DFT results

- Cu3AgSn5 (I-4m2): PET-OMAD-S (machine-learned potential) average volume per atom 20.5 Å³/atom